Within DFT-LDA, Fe2Pd3Au [P4/mmm] (no spin) (remark: doubtful: it includes the strain energy of another functional's geometry) is found to have a ΔE relative to the FM-initialized calculation of 561.9 meV per Fe atom.